Simulation summary

Zr at the Ir(111)/α-quartz SiO2(0001) coincidence interface with O-terminated SiO2, most energetically favourable site, 1 impurity atom per 0.83 nm², cell matching 13:4, misorientation 13.9°, strain on SiO2 -0.4%/-0.4% by r2SCAN (remark: an idealized interface, with no sites tried inside the SiO2; the partner has distorted) → minimum Zr-O distance from the solute 2.04 Å, minimum Zr-Ir distance from the solute 2.57 Å, atoms-in-molecules (AIM) charge of the Zr solute atom 2.38 e, volume of the Voronoi polyhedron around the Zr solute 12.6 Å^3